DFT results

junction between PbTi0.5Zr0.5O3 and KTaO3, strained to YLuO3 (001) / a dielectric-dependent hybrid+SOC (remark: this method failed a lab check: barrier for electrons) / barrier height for electrons going from PbTi0.5Zr0.5O3 to KTaO3 -0.441 eV
junction between Ga0.125In0.875As and AlSb0.6875As0.3125, strained to GaSb (001) / HSE06+SOC / barrier height for electrons going from Ga0.125In0.875As to AlSb0.6875As0.3125 1.19 eV / barrier height for holes going from Ga0.125In0.875As to AlSb0.6875As0.3125 -0.0453 eV / computed band gap of Ga0.125In0.875As 0.218 eV / computed band gap of AlSb0.6875As0.3125 1.37 eV
junction between Al0.8125In0.1875As and Ga0.9375Al0.0625Sb, strained to In0.625Al0.375As (001) / HSE06+SOC / barrier height for electrons going from Al0.8125In0.1875As to Ga0.9375Al0.0625Sb 0.149 eV / barrier height for holes going from Al0.8125In0.1875As to Ga0.9375Al0.0625Sb -1.12 eV / computed band gap of Al0.8125In0.1875As 1.68 eV / computed band gap of Ga0.9375Al0.0625Sb 0.708 eV
Al0.625Ga0.375N/In0.0625Al0.9375N on AlN(0001) / HSE06+SOC / barrier height for electrons going from Al0.625Ga0.375N to In0.0625Al0.9375N 0.173 eV / computed band gap of Al0.625Ga0.375N 4.69 eV / computed band gap of In0.0625Al0.9375N 4.97 eV
junction between Ge0.15625Si0.84375 and Sn0.125Si0.875, strained to Si (110) / HSE06+SOC / barrier height for electrons going from Ge0.15625Si0.84375 to Sn0.125Si0.875 -0.266 eV / barrier height for holes going from Ge0.15625Si0.84375 to Sn0.125Si0.875 -0.358 eV / computed band gap of Ge0.15625Si0.84375 0.993 eV / computed band gap of Sn0.125Si0.875 0.370 eV
junction between In0.5625Al0.125Ga0.3125As and In0.4375Al0.5625As0.9375Sb0.0625, strained to InP (001) / HSE06+SOC / barrier height for electrons going from In0.5625Al0.125Ga0.3125As to In0.4375Al0.5625As0.9375Sb0.0625 0.482 eV / barrier height for holes going from In0.5625Al0.125Ga0.3125As to In0.4375Al0.5625As0.9375Sb0.0625 0.121 eV / computed band gap of In0.5625Al0.125Ga0.3125As 0.771 eV / computed band gap of In0.4375Al0.5625As0.9375Sb0.0625 1.37 eV
junction between AlP0.9375As0.0625 and Ge0.875Si0.125, strained to GaAs0.8125P0.1875 (110) / HSE06+SOC (remark: this method failed a lab check: barrier for electrons) / barrier height for electrons going from AlP0.9375As0.0625 to Ge0.875Si0.125 0.317 eV
In0.875Ga0.125As/In0.5Al0.5As on In0.625Al0.375As(001) / HSE06+SOC / barrier height for electrons going from In0.875Ga0.125As to In0.5Al0.5As 0.666 eV / barrier height for holes going from In0.875Ga0.125As to In0.5Al0.5As 0.324 eV / computed band gap of In0.875Ga0.125As 0.362 eV / computed band gap of In0.5Al0.5As 1.35 eV